{"compound": "thermal ALD of W on W(110) from W(C6H6)2, then HCOOH", "system": "doses: 10 Pa for 2 s then 100 Pa for 10 s, with 5 s purges", "method": "a mean-field microkinetic model on optB88-vdW//rev-vdW-DF2 (worse than guessing on published processes)", "remark": "this model missed its lab check; the model has no sink for the precursor's carbon, so any that stays limits growth; saturation is unsure, as dense layers rebuild the surface; no growth of W, with solid WC favoured; that may be false, as this functional puts deposition too far uphill", "net growth per cycle (GPC) of W at 100 °C [atoms/nm²]": 0.00}
{"compound": "monoclinic ZrO2", "system": "Sr_Zr center, charge -1, spin 1/2, about C1 symmetry, nucleus: O with 1 O at 2.09 Å and 4 Zr at 2.20 to 2.44 Å, 2.09 Å from the atom with the most spin", "method": "r²SCAN on HSE06 geometries", "remark": "this charge is never the stable one; in a test radical the isotropic part was over 25% off the all-electron value", "isotropic ¹⁷O hyperfine constant A_iso [MHz]": -96.7, "¹⁷O anisotropic hfi parameter (A∥ − a)/2 [MHz]": -66.1}
{"compound": "amorphous In-Ga oxide (In:Ga = 1:2)", "system": "O atom (bonded to 3 Ga; 2.95 Å from the defect) at interstitial H (charge -1; as a hydroxyl; nearest metals Ga at 2.3 Å, Ga at 2.5 Å, Ga at 2.5 Å, Ga at 2.6 Å and In at 3.0 Å)", "method": "r2SCAN meta-GGA", "remark": "such values missed their lab check; a learned potential made the glass; metals trap two of the electrons, and in HSE06 such forms are almost never as stable as charge +1; includes a lasting rearrangement of the glass", "NQCC C_Q for ¹⁷O [MHz]": 3.44, "EFG tensor asymmetry": 0.83}
{"compound": "amorphous In-Zn mixed oxide with a molar In-to-Zn ratio of 1:5", "system": "Zn atom (with a share of the trapped electrons; neighbours O at 1.98 and 1.99 Å; nearest metal Zn at 2.36 Å; 1.65 Å from the defect) at an O vacancy (charge 0; the missing O was bonded to 1 In and 3 Zn; nearest metals Zn at 1.6 Å, Zn at 2.1 Å, Zn at 2.3 Å, In at 2.6 Å and Zn at 3.3 Å)", "method": "r2SCAN meta-GGA", "remark": "such values missed their lab check; a learned potential made the glass", "zinc-67 quadrupolar coupling C_Q [MHz]": 39.5, "EFG tensor asymmetry": 0.67}
{"compound": "gaseous SbH2(NEt2)", "system": "name: (diethylamido)dihydridoantimony", "method": "G0W0@ωB97X-D3(BJ)//ωB97X-D3(BJ)", "electron binding energy of occupied level 1, numbered downward from the highest with degenerate levels taken together [eV]": 8.3}
{"compound": "Mn in place of Al at the coincident-lattice interface between the Al-terminated (001) face of θ-CuAl2 and the Ta-terminated (0001) face of WC-type TaN", "system": "one solute per 1.08 nm² of interface, lattice-matched at 3:15 surface cells with a 15° twist, mismatch strain of 0.1% and -3.7% taken up by TaN", "method": "r2SCAN meta-GGA", "remark": "not checked against measurements; an idealized interface, with no sites tried inside the TaN", "solute binding energy at the most stable site relative to a substitutional site in bulk CuAl2, negative if bound [eV]": -0.32}
{"compound": "clean 2×1-reconstructed Ge(001) surface", "system": "gain peak (mostly the antisymmetric deformation of CH3 bonded to Si) in the infrared difference spectrum (after less before, reacting groups only, field normal to the surface, 20 cm-1 line width) of the step SiH3CH3(g) → SiH2CH3* + H* (at the two atoms of one dimer (bare Ge and bare Ge)), 2.6 nm² supercell", "method": "r²SCAN+rVV10", "remark": "the product may have lower forms", "ν̃_harm [1/cm]": 1441}
{"compound": "amorphous Si3N4 with 4.3 NH2 and 4.3 NH per nm²", "system": "etch step (*N)SiF3 + HF(g) + HF(g) → *NH + HF(g) + SiF4(g) (HF breaking the last Si-N back bond, with a second HF as the proton's relay; once the site has reacted with 2 HF), at the Si that starts bonded to F at 1.57, F at 1.58, F at 1.59 and N at 1.68 Å, whose 1.68 Å bond breaks, 1.16 nm² cell", "method": "RPBE//r²SCAN+rVV10", "remark": "r2SCAN+rVV10 missed its lab check on barriers; a barrierless path may exist; a higher saddle may lie on the way; its edge-sharing tetrahedra may be unusually reactive; one patch of a glass that a learned potential made; one site of one small amorphous model; the reference surface relaxed to a lower form; the saddle covers only a later part of the step; the surface is metastable, as it has a lower form", "barrier height relative to the separated reactants [eV]": 0.03}
{"compound": "bilayer of PtSSe (S-Pt-Se from the bottom) on GaS sliding from AbbA BaC to AbbA CbA stacking", "system": "bottom-up stacking notation, uppercase anions, strained into a commensurate 1×1 cell", "method": "DFT-LDA", "remark": "not checked against measurements; the LDA lacks long-range dispersion", "interlayer binding energy (in AbbA CbA stacking) [meV/Å²]": 11.76}
{"compound": "isolated Cu atom adsorbed on the basal plane of single-layer 1T-PtS2", "method": "rev-vdW-DF2", "remark": "the same calculation in r2SCAN+rVV10 missed its lab check on metal adatoms", "adatom adsorption energy E_ads (gas-phase atom as zero, negative if bound) [eV]": -1.906}
{"compound": "gas-phase ligand exchange Ru(Me-amd)2(CO)2 + AlCl3 → Ru(Me-amd)Cl(CO)2 + Al(Me-amd)Cl2", "system": "Me-amd: N,N'-dimethylacetamidinate", "method": "PW6B95-D3(BJ)//ωB97X-D3(BJ)", "remark": "not checked against measurements", "enthalpy of the singlet transition state for step 1 of 2 relative to the separated reactants at 298 K [kJ/mol]": -144.3}
{"compound": "the reaction Al(CH3)3* + NiCl2* → Al(CH3)3Cl* + NiCl* on Al-terminated Ni2Al3(10-11)", "method": "RPBE//rev-vdW-DF2", "remark": "this method puts whole depositions too far uphill", "Δ_rE for separately adsorbed species [eV]": -0.08}
{"compound": "(0001)-oriented wurtzite Al0.67Sc0.33N between shorted (110)-oriented tungsten electrodes", "system": "8 cation planes thick, ordered alloy with zigzag chains of the rarer cation, bcc W strained to fit the film, abrupt single-domain model, with 1 N added for each outermost cation at its top interface", "method": "r²SCAN+rVV10", "remark": "not checked against measurements; an electrode reconstructed; such voltages were far off in lab checks, mostly with the wrong sign", "built-in bias V_bi (TE minus BE electron barrier, D = 0) [V]": 1.00}
{"compound": "reaction Ta(CH3)3Cl2(g) + H2(g) + NH3(g) → TaN(s) + 3 CH4(g) + 2 HCl(g)", "method": "rev-vdW-DF2", "remark": "this method missed its lab check, putting depositions too far uphill", "ZPE-uncorrected reaction energy (electronic energies only) [eV]": -2.67, "ΔG_rxn (200 °C, each gas at 1 bar) [eV]": -3.57, "ΔG_rxn (300 °C, each gas at 1 bar) [eV]": -3.74, "ΔG_rxn (400 °C, each gas at 1 bar) [eV]": -3.91}
{"compound": "abstraction reaction Ga(C2H5)3 + CF3 → Ga(CH3CH)(C2H5)2 + CHF3 in the gas phase", "method": "PBE0-D3(BJ)//ωB97X-D3(BJ)", "heat of reaction ΔH at 298 K [kJ/mol]": -47.4}
{"compound": "amorphous Ga-Zn mixed oxide with a molar Ga-to-Zn ratio of 1:5", "system": "Zn atom (bonded to 4 O; 3.84 Å from the defect) at an O vacancy with one H 2.1 Å away (charge -1; as H on metal; the missing O was bonded to 1 Ga and 2 Zn; the metals nearest to the vacant site are Ga at 1.4 Å, Zn at 1.7 Å, Zn at 1.7 Å, Zn at 2.9 Å and Ga at 3.2 Å)", "method": "r2SCAN meta-GGA", "remark": "such values missed their lab check; a learned potential made the glass; metals trap two of the electrons, and in HSE06 such forms are almost never as stable as charge +1; the sign means little, as η is near 1", "zinc-67 quadrupolar coupling C_Q [MHz]": 26.6, "EFG tensor asymmetry": 0.93}
{"compound": "product complex of the gas-phase ligand exchange Ti(N(CH3)2)2Cl2 + Al(CH3)3 → Ti(N(CH3)2)2(CH3)Cl + Al(CH3)2Cl", "system": "spin-zero state", "method": "PW6B95-D3(BJ)//ωB97X-D3(BJ)", "remark": "not checked against measurements", "enthalpy minus the summed enthalpies of the isolated reactants, all at 298 K [kJ/mol]": -100.1}
{"compound": "substrate-free ultrathin film of anatase-type TiO2 (parent space group I41/amd, (101) orientation, 6 cation layers)", "system": "2×1 cell, bare, 2 Sm on Ti sites and 1 O vacancy per 39 Å² cell, dopants in the outermost cation layer", "method": "r²SCAN+rVV10", "remark": "not checked against measurements", "average effective coordination number of Sm": 5.2, "average length of the bonds formed by samarium [Å]": 2.292, "mean Bader charge q_B of samarium [e]": 2.16, "closest Sm···Sm contact distance [Å]": 3.57, "separation of the closest Sm–V_O pair [Å]": 0.48, "mean per-bond change in bond vector at large distances from the dopants [Å]": 0.02}
{"compound": "cubic GaP", "space_group": "F-43m, No. 216", "system": "interstitial Li at the Ga core of the Lomer edge dislocation, Burgers vector 1/2⟨110⟩, line along ⟨110⟩, glide plane (001), core structure: 5/7 ring, one defect per 15.4 Å of line", "method": "r2SCAN meta-GGA", "remark": "the crystal between the cell's cores is strongly sheared", "shortest bond length of Li at the dislocation core in the +1 charge state [Å]": 2.62, "Löwdin charge on Li at the dislocation core in charge state +1 [e]": 0.76, "distance from the dislocation core center to the most stable site, q = +1 [Å]": 0.7, "excess Voronoi cell volume in the defect-free core at its preferred segregation site (charge state +1) [%]": 10.1}
{"compound": "solid Mg(C8H20N2)(hfac)2 (C8H20N2 has SMILES CCN(CC)CCN(C)C)", "system": "molecular crystal, space group P21/c, 4 formula units per primitive cell, an ordered model of a disordered crystal", "method": "r²SCAN-D4//rev-vdW-DF2", "remark": "the same calculation in rev-vdW-DF2 missed its lab check on differences between like compounds; melting and decomposition are ignored; this method overstates metal-organics' vapor pressures, on average over tenfold", "log10 VP (Pa, 25 °C)": -0.5, "log10 VP (Pa, 50 °C)": 1.0, "log10 VP (Pa, 100 °C)": 3.3, "log10 VP (Pa, 150 °C)": 5.1, "sublimation point at 1 Torr [K]": 346}
{"compound": "BaF2(111)", "system": "reaction Ba* + 2 F* + 2 SiI4(g) → Ba vacancy + BaI2(g) + 2 SiFI3(g) at a top Ba atom (originally bonded to 7 F), 1.48 nm² cell", "method": "rev-vdW-DF2//r²SCAN+rVV10", "remark": "r2SCAN+rVV10 missed its lab check on which materials etch", "overall reaction energy per removed atom [eV]": 4.08}
{"compound": "initially bare InP(110), after adsorbing 5.4 Br per nm²", "system": "reaction HBr(g) → Br(surface) + 1/2 H2(g), 1.47 nm² cell", "method": "HSE06//r²SCAN+rVV10", "remark": "r2SCAN+rVV10 missed its lab check on metals; a rebuilt layer, which a real surface needn't reach", "avg. reaction energy, zero to current coverage [eV]": -0.94}
{"compound": "corundum (Al2O3)", "system": "Mo_i center, net magnetization 2 μB (q = +2), 1 μB (q = +1)", "method": "DD-r²SCAN", "mass-weighted displacement ΔQ between charge states +2 and +1 [amu^½ Å]": 1.00, "max. atomic displacement, +2/+1 [Å]": 0.07}
{"compound": "ferroelectric orthorhombic HfO2", "system": "N_O center, 3-fold Hf-coordinated O site, mean distance 2.10 Å, total magnetic moment 0 μB for q = +1 and 1 μB for q = 0", "method": "r²SCAN + one-dimensional multiphonon theory with HSE06 coupling", "remark": "a lower electronic state was found; the carrier changes its orbital on the way; one vibration describes it poorly; such values missed their lab check badly, and real capture can be far faster", "σ_p (direct multiphonon, 300 K, q = 0) [cm²]": 1.9e-19}